Si–Si bond rupture in aqueous medium with F⁻ as the etching species (silicon represented by the cluster Si(OH)$_3$–SiH$_2$F), 3 further explicit waters, etchant at 1 mol/L, associative path by ωB97M-V/SMD//B3LYP-D4 (remark: this method missed its lab check; the change with temperature is unreliable) → ΔG‡(80 °C, largest rise from reactants or any earlier minimum) 54.5 kJ mol⁻¹, log10 of the reaction rate per bond in 1/s from the Eyring equation at 80 °C with 1 M etchant 4.8
HBr attack on an AlCl2(H2O)-SbH2 cluster representing AlSb with Al–Sb bond rupture in aqueous medium, 3 additional explicit water molecules, 1 M preassociated etchant, direct pathway without adduct formation by ωB97M-V/SMD//B3LYP-D4 (remark: this method missed its lab check; the change with temperature is unreliable; the metal has fewer neighbors than in many solids, so may react far more easily than its film; the metal may hold too few waters; ωB97M-V's barriers on metals are below measured ones) → ΔG‡(80 °C, largest rise from reactants or any earlier minimum) 57.8 kJ mol⁻¹, log10 of the per-bond transition state theory rate in s⁻¹ at 80 °C with 1 M preformed etchant complex 4.3
wet-etch step in which aqueous OH⁻ breaks the Y-O bond of the Y$_2$O$_3$ cluster model YCl$_2$(H$_2$O)-OY(OH)$_2$(H$_2$O), 3 further explicit waters, etchant at 1 mol/L, hydrolysis by ωB97M-V/SMD//B3LYP-D4 (remark: this method missed its lab check; the change with temperature is unreliable; the metal has fewer neighbors than in many solids, so may react far more easily than its film; the metal may hold too few waters; ωB97M-V's barriers on metals are below measured ones; forms with a further bridge, which can be much lower, were left out) → ΔG‡(80 °C, largest rise from reactants or any earlier minimum) 48.0 kJ mol⁻¹, log10 of the reaction rate per bond in 1/s from the Eyring equation at 80 °C with 1 M etchant 5.8
H$_2$O$_2$/F⁻-mediated oxidation of the Ge-Ge bond of Ge(GeH$_3$)$_2$(OH)-GeH$_3$ (cluster model for Ge) in water, 3 further explicit waters, etchant at 1 mol/L, its parts already together, multistep oxidation by ωB97M-V/SMD//B3LYP-D4 (remark: this method missed its lab check; the change with temperature is unreliable; ωB97M-V's barriers for Ge and SiGe are far above those from measured etch rates) → ΔG‡(80 °C, largest rise from reactants or any earlier minimum) 138.7 kJ mol⁻¹, log10 of the per-bond transition state theory rate in s⁻¹ at 80 °C with 1 M preformed etchant complex -7.6
Si-Si oxidation in the Si(SiH$_3$)(OH)$_2$-SiH$_3$ silicon cluster model by H$_2$SO$_5$(aq), 3 further explicit waters, etchant at 1 mol/L, its parts already together, one-step oxidation by ωB97M-V/SMD//B3LYP-D4 (remark: this method missed its lab check; the change with temperature is unreliable) → ΔG‡(80 °C, largest rise from reactants or any earlier minimum) 104.2 kJ mol⁻¹, log10 of the per-bond transition state theory rate in s⁻¹ at 80 °C with 1 M preformed etchant complex -2.5, ΔG‡(130 °C, largest rise from reactants or any earlier minimum) 113.8 kJ mol⁻¹, log10 of the per-bond transition state theory rate in s⁻¹ at 130 °C with 1 M preformed etchant complex -1.8
aqueous-phase Ge–O bond scission by HF + H$_3$O⁺ in the GeO$_2$ model cluster Ge(OGeH$_3$)(OH)$_2$-OGeH$_3$, 3 further explicit waters, etchant at 1 mol/L, its parts already together, associative path by ωB97M-V/SMD//B3LYP-D4 (remark: this method missed its lab check; the change with temperature is unreliable) → ΔG‡(80 °C, largest rise from reactants or any earlier minimum) 38.0 kJ mol⁻¹, log10 of the per-bond transition state theory rate in s⁻¹ at 80 °C with 1 M preformed etchant complex 7.2
aqueous cleavage of the Si-H bond of Si-H at a corner of a ten-atom cage cut from silicon and capped with H, as on a (111) face (a cluster model of silicon) by OH⁻ with N(CH3)4⁺, 3 further explicit waters, etchant at 1 mol/L, its parts already together, associative path by ωB97M-V/SMD//B3LYP-D4 (remark: this method missed its lab check; the change with temperature is unreliable) → ΔG‡(80 °C, largest rise from reactants or any earlier minimum) 81.2 kJ mol⁻¹, log10 of the per-bond transition state theory rate in s⁻¹ at 80 °C with 1 M preformed etchant complex 0.9
the aqueous cleavage of the Si-N bond of Si(SiH3)(NH2)2-NHSiH3 (a cluster model of silicon-rich nitride) by HF with H3O⁺, 3 further explicit waters, etchant at 1 mol/L, its parts already together, associative path by ωB97M-V/SMD//B3LYP-D4 (remark: this method missed its lab check; the change with temperature is unreliable; probably overstates the barrier, as another protonated group would leave first; ωB97M-V's Si-N barriers are far below those from measured etch rates) → ΔG‡(80 °C, largest rise from reactants or any earlier minimum, incl. off-path) 41.4 kJ mol⁻¹, log10 of the per-bond transition state theory rate in s⁻¹ at 80 °C with 1 M preformed etchant complex 6.8
the aqueous cleavage of the Si-O bond of Si(OH)3-OSi(CH3)3 (a cluster model of a silylated oxide or low-k film) by OH⁻, 3 further explicit waters, etchant at 1 mol/L, associative path by ωB97M-V/SMD//B3LYP-D4 (remark: this method missed its lab check; the change with temperature is unreliable) → ΔG‡(80 °C, largest rise from reactants or any earlier minimum) 52.9 kJ mol⁻¹, log10 of the reaction rate per bond in 1/s from the Eyring equation at 80 °C with 1 M etchant 5.0
aqueous oxidation of the Si-Si bond of SiF3-SiH2BH3⁻ (a cluster model of boron-doped silicon) by peracetic acid, 3 further explicit waters, etchant at 1 mol/L, multistep oxidation by ωB97M-V/SMD//B3LYP-D4 (remark: this method missed its lab check; the change with temperature is unreliable) → ΔG‡(80 °C, largest rise from reactants or any earlier minimum) 82.8 kJ mol⁻¹, log10 of the reaction rate per bond in 1/s from the Eyring equation at 80 °C with 1 M etchant 0.6
aqueous Si-Si bond cleavage of Si(OH)F-Si by OH⁻ plus N(CH$_3$)$_4$⁺, ten-atom silicon cage capped with H, edge site, as on the (100) face (cluster model), 3 further explicit waters, etchant at 1 mol/L, its parts already together, associative path by ωB97M-V/SMD//B3LYP-D4 (remark: this method missed its lab check; the change with temperature is unreliable) → ΔG‡(80 °C, largest rise from reactants or any earlier minimum) 57.3 kJ mol⁻¹, log10 of the per-bond transition state theory rate in s⁻¹ at 80 °C with 1 M preformed etchant complex 4.4
aqueous cleavage of the Si-O bond of Si(OH)3-OSO2OH (a cluster model of SiO2 in sulfuric acid) by water (helped by NH3), 3 further explicit waters, etchant at 1 mol/L, associative path by ωB97M-V/SMD//B3LYP-D4 (remark: this method missed its lab check; the change with temperature is unreliable) → ΔG‡(80 °C, largest rise from reactants or any earlier minimum) 35.1 kJ mol⁻¹, log10 of the reaction rate per bond in 1/s from the Eyring equation at 80 °C with 1 M etchant 7.7
the aqueous cleavage of the In-P bond of In(OH)2(H2O)-PH2 (a cluster model of InP) by acid hydrolysis with H3O⁺, 1 further explicit water, etchant at 1 mol/L, hydrolysis by ωB97M-V/SMD//B3LYP-D4 (remark: this method missed its lab check; the change with temperature is unreliable; the metal has fewer neighbors than in many solids, so may react far more easily than its film; the metal may hold too few waters; with so few waters the barrier may be far off; ωB97M-V's barriers on metals are below measured ones) → ΔG‡(80 °C, largest rise from reactants or any earlier minimum) 114.5 kJ mol⁻¹, log10 of the reaction rate per bond in 1/s from the Eyring equation at 80 °C with 1 M etchant -4.1, ΔG‡(160 °C, largest rise from reactants or any earlier minimum) 118.7 kJ mol⁻¹, log10 of the reaction rate per bond in 1/s from the Eyring equation at 160 °C with 1 M etchant -1.4
HCl-mediated aqueous cleavage of the Hf-O bond, doped/mixed HfO$_2$ cluster model Hf(OH)$_3$-OTi(OH)$_3$, 3 further explicit waters, etchant at 1 mol/L, its parts already together, a path on which the metal first binds the new group by ωB97M-V/SMD//B3LYP-D4 (remark: this method missed its lab check; the change with temperature is unreliable; the metal has fewer neighbors than in many solids, so may react far more easily than its film; the metal may hold too few waters; ωB97M-V's barriers on metals are below measured ones; forms with a further bridge, which can be much lower, were left out) → ΔG‡(80 °C, largest rise from reactants or any earlier minimum) 67.2 kJ mol⁻¹, log10 of the per-bond transition state theory rate in s⁻¹ at 80 °C with 1 M preformed etchant complex 2.9
wet-etch step in which aqueous NH$_2$O⁻ breaks the Si-Ge bond of the SiGe cluster model SiH(GeH$_3$)$_2$-GeH$_3$, 3 further explicit waters, etchant at 1 mol/L, associative path by ωB97M-V/SMD//B3LYP-D4 (remark: this method missed its lab check; the change with temperature is unreliable; ωB97M-V's barriers for Ge and SiGe are far above those from measured etch rates) → ΔG‡(80 °C, largest rise from reactants or any earlier minimum) 70.7 kJ mol⁻¹, log10 of the reaction rate per bond in 1/s from the Eyring equation at 80 °C with 1 M etchant 2.4
aqueous cleavage of the Ti-N bond of Ti(OOH)(OH)2-NHTi(OH)3 (a cluster model of titanium nitride in peroxide) by OH⁻, 3 further explicit waters, etchant at 1 mol/L, hydrolysis by ωB97M-V/SMD//B3LYP-D4 (remark: this method missed its lab check; the change with temperature is unreliable; the metal has fewer neighbors than in many solids, so may react far more easily than its film; the metal may hold too few waters; ωB97M-V's barriers on metals are below measured ones; forms with a further bridge, which can be much lower, were left out) → ΔG‡(80 °C, largest rise from reactants or any earlier minimum) 23.2 kJ mol⁻¹, log10 of the reaction rate per bond in 1/s from the Eyring equation at 80 °C with 1 M etchant 9.4
oxidative attack of aqueous H$_2$O$_2$, together with HF, on the Ge–Si bond of the SiGe model cluster GeH$_2$(OH)-SiH$_3$, 3 further explicit waters, etchant at 1 mol/L, its parts already together, multistep oxidation by ωB97M-V/SMD//B3LYP-D4 (remark: this method missed its lab check; the change with temperature is unreliable; ωB97M-V's barriers for Ge and SiGe are far above those from measured etch rates) → ΔG‡(80 °C, largest rise from reactants or any earlier minimum) 87.3 kJ mol⁻¹, log10 of the per-bond transition state theory rate in s⁻¹ at 80 °C with 1 M preformed etchant complex 0.0
Si–C cleavage reaction Si(OH)F$_2$–CH$_3$ + F⁻ + NH$_4$⁺ in water (cluster model of low-k OSG), 3 further explicit waters, etchant at 1 mol/L, its parts already together, associative path by ωB97M-V/SMD//B3LYP-D4 (remark: this method missed its lab check; the change with temperature is unreliable) → ΔG‡(80 °C, largest rise from reactants or any earlier minimum) 160.9 kJ mol⁻¹, log10 of the per-bond transition state theory rate in s⁻¹ at 80 °C with 1 M preformed etchant complex -10.9
aqueous Si-Si bond cleavage of SiH$_2$-Si by OH⁻ plus N(CH$_3$)$_4$⁺, ten-atom silicon cage capped with H, edge site, as on the (100) face (cluster model), 3 further explicit waters, etchant at 1 mol/L, its parts already together, associative path by ωB97M-V/SMD//B3LYP-D4 (remark: this method missed its lab check; the change with temperature is unreliable) → ΔG‡(80 °C, largest rise from reactants or any earlier minimum) 48.7 kJ mol⁻¹, log10 of the per-bond transition state theory rate in s⁻¹ at 80 °C with 1 M preformed etchant complex 5.7
acid hydrolysis of the Si-C bond of SiF$_3$-C$_6$H$_5$ by H$_3$O⁺ in water (cluster model of an as-deposited or plasma-treated low-k film), 3 further explicit waters, etchant at 1 mol/L, associative path by ωB97M-V/SMD//B3LYP-D4 (remark: this method missed its lab check; the change with temperature is unreliable; probably too high, as the hydronium must stay beside the bond) → ΔG‡(80 °C, largest rise from reactants or any earlier minimum) 159.9 kJ mol⁻¹, log10 of the reaction rate per bond in 1/s from the Eyring equation at 80 °C with 1 M etchant -10.8, ΔG‡(160 °C, largest rise from reactants or any earlier minimum) 177.1 kJ mol⁻¹, log10 of the reaction rate per bond in 1/s from the Eyring equation at 160 °C with 1 M etchant -8.4
the aqueous cleavage of the Si-O bond of Si(OSiH3)(OH)2-OSiH3 (a cluster model of SiO2) by acid hydrolysis with H3O⁺, no further explicit waters, etchant at 1 mol/L, associative path by ωB97M-V/SMD//B3LYP-D4 (remark: this method missed its lab check; the change with temperature is unreliable; with so few waters the barrier may be far off) → ΔG‡(80 °C, largest rise from reactants or any earlier minimum) 81.1 kJ mol⁻¹, log10 of the reaction rate per bond in 1/s from the Eyring equation at 80 °C with 1 M etchant 0.9, ΔG‡(160 °C, largest rise from reactants or any earlier minimum) 90.5 kJ mol⁻¹, log10 of the reaction rate per bond in 1/s from the Eyring equation at 160 °C with 1 M etchant 2.0
aqueous-phase Si–N bond scission by HF + H$_3$O⁺ in the SiCN model cluster Si(OH)$_3$-NHSi(CH$_3$)$_3$, 3 further explicit waters, etchant at 1 mol/L, its parts already together, associative path by ωB97M-V/SMD//B3LYP-D4 (remark: this method missed its lab check; the change with temperature is unreliable; ωB97M-V's Si-N barriers are far below those from measured etch rates) → ΔG‡(80 °C, largest rise from reactants or any earlier minimum) 30.6 kJ mol⁻¹, log10 of the per-bond transition state theory rate in s⁻¹ at 80 °C with 1 M preformed etchant complex 8.3
hydrolysis of B-N in B(NH$_2$)(OH)-NHB(NH$_2$)$_2$ (boron nitride cluster model) by H2O, H$_3$PO$_4$-assisted, in aqueous solution, 3 further explicit waters, etchant at 1 mol/L, associative path by ωB97M-V/SMD//B3LYP-D4 (remark: this method missed its lab check; the change with temperature is unreliable; probably overstates the barrier, as another protonated group would leave first) → ΔG‡(80 °C, largest rise from reactants or any earlier minimum) 44.7 kJ mol⁻¹, log10 of the reaction rate per bond in 1/s from the Eyring equation at 80 °C with 1 M etchant 6.3, ΔG‡(160 °C, largest rise from reactants or any earlier minimum) 63.3 kJ mol⁻¹, log10 of the reaction rate per bond in 1/s from the Eyring equation at 160 °C with 1 M etchant 5.3
the aqueous oxidation of the Si-Ge bond of Si(GeH3)3-GeH3 (a cluster model of SiGe) by H2O2 with F⁻, 3 further explicit waters, etchant at 1 mol/L, its parts already together, multistep oxidation by ωB97M-V/SMD//B3LYP-D4 (remark: this method missed its lab check; the change with temperature is unreliable; ωB97M-V's barriers for Ge and SiGe are far above those from measured etch rates) → ΔG‡(80 °C, largest rise from reactants or any earlier minimum) 127.5 kJ mol⁻¹, log10 of the per-bond transition state theory rate in s⁻¹ at 80 °C with 1 M preformed etchant complex -6.0
attack of HF$_2$⁻, accompanied by NH$_4$⁺, that cleaves the Zr–O bond of Zr(OH)$_3$-OZr(OH)$_3$ (a molecular model of ZrO$_2$) in water, 3 further explicit waters, etchant at 1 mol/L, its parts already together, a path on which the metal first binds the new group by ωB97M-V/SMD//B3LYP-D4 (remark: this method missed its lab check; the change with temperature is unreliable; the metal has fewer neighbors than in many solids, so may react far more easily than its film; the metal may hold too few waters; ωB97M-V's barriers on metals are below measured ones; forms with a further bridge, which can be much lower, were left out) → ΔG‡(80 °C, largest rise from reactants or any earlier minimum) 47.2 kJ mol⁻¹, log10 of the per-bond transition state theory rate in s⁻¹ at 80 °C with 1 M preformed etchant complex 5.9
scission of the Si–O bond of Si(CH$_2$NH$_2$)(OH)$_2$-OSiH$_3$, a cluster model of a low-κ film or a silane monolayer, by HF together with H$_3$O⁺ in water, 3 further explicit waters, etchant at 1 mol/L, its parts already together, associative path by ωB97M-V/SMD//B3LYP-D4 (remark: this method missed its lab check; the change with temperature is unreliable) → ΔG‡(80 °C, largest rise from reactants or any earlier minimum) 28.2 kJ mol⁻¹, log10 of the per-bond transition state theory rate in s⁻¹ at 80 °C with 1 M preformed etchant complex 8.7
aqueous-phase Sc–O bond breaking by the OH⁻ anion in scandium silicate modeled by the Sc(OH)$_2$(H$_2$O)-OSi(OH)$_3$ cluster, 3 further explicit waters, etchant at 1 mol/L, hydrolysis by ωB97M-V/SMD//B3LYP-D4 (remark: this method missed its lab check; the change with temperature is unreliable; the metal has fewer neighbors than in many solids, so may react far more easily than its film; the metal may hold too few waters; ωB97M-V's barriers on metals are below measured ones; forms with a further bridge, which can be much lower, were left out) → ΔG‡(80 °C, largest rise from reactants or any earlier minimum) 44.1 kJ mol⁻¹, log10 of the reaction rate per bond in 1/s from the Eyring equation at 80 °C with 1 M etchant 6.3
aqueous-phase scission of the Si-C linkage by OH⁻ in the Si(OH)$_3$-CH$_3$ cluster representing an organosilicate low-κ dielectric, no further explicit waters, etchant at 1 mol/L, associative path by ωB97M-V/SMD//B3LYP-D4 (remark: this method missed its lab check; the change with temperature is unreliable; B3LYP-D4 and ωB97M-V disagree, so the saddle may be misplaced; with so few waters the barrier may be far off) → ΔG‡(80 °C, largest rise from reactants or any earlier minimum) 112.3 kJ mol⁻¹, log10 of the reaction rate per bond in 1/s from the Eyring equation at 80 °C with 1 M etchant -3.7
the aqueous cleavage of the Si-O bond of SiF3-OSiH3 (a cluster model of SiO2) by OH⁻, 4 further explicit waters, etchant at 1 mol/L, associative path by ωB97M-V/SMD//B3LYP-D4 (remark: this method missed its lab check; the change with temperature is unreliable) → ΔG‡(80 °C, largest rise from reactants or any earlier minimum) 68.0 kJ mol⁻¹, log10 of the reaction rate per bond in 1/s from the Eyring equation at 80 °C with 1 M etchant 2.8
aqueous-phase scission of the Si-C linkage by NH$_2$O⁻ in the Si(OSiH$_3$)(OH)$_2$-CH$_3$ cluster representing an organosilicate low-κ dielectric, 3 further explicit waters, etchant at 1 mol/L, associative path by ωB97M-V/SMD//B3LYP-D4 (remark: this method missed its lab check; the change with temperature is unreliable; B3LYP-D4 and ωB97M-V disagree, so the saddle may be misplaced) → ΔG‡(80 °C, largest rise from reactants or any earlier minimum) 147.0 kJ mol⁻¹, log10 of the reaction rate per bond in 1/s from the Eyring equation at 80 °C with 1 M etchant -8.9
H$_3$PO$_4$ attack on the phosphosilicate glass (PSG) model cluster SiF$_3$-OPO(OH)$_2$ in water with rupture of the Si–O bond, 3 further explicit waters, etchant at 1 mol/L, associative path by ωB97M-V/SMD//B3LYP-D4 (remark: this method missed its lab check; the change with temperature is unreliable) → ΔG‡(80 °C, largest rise from reactants or any earlier minimum, incl. off-path) 46.7 kJ mol⁻¹, log10 of the reaction rate per bond in 1/s from the Eyring equation at 80 °C with 1 M etchant 6.0, ΔG‡(160 °C, largest rise from reactants or any earlier minimum, incl. off-path) 47.1 kJ mol⁻¹, log10 of the reaction rate per bond in 1/s from the Eyring equation at 160 °C with 1 M etchant 7.3
attack by H$_2$F$_3$⁻(aq) on the SiON model cluster Si(OSiH$_3$)$_2$(NH$_2$)-NHSiH$_3$ with rupture of the Si–N bond, 3 further explicit waters, etchant at 1 mol/L, associative path by ωB97M-V/SMD//B3LYP-D4 (remark: this method missed its lab check; the change with temperature is unreliable; probably overstates the barrier, as another protonated group would leave first; ωB97M-V's Si-N barriers are far below those from measured etch rates) → ΔG‡(80 °C, largest rise from reactants or any earlier minimum) 50.3 kJ mol⁻¹, log10 of the reaction rate per bond in 1/s from the Eyring equation at 80 °C with 1 M etchant 5.4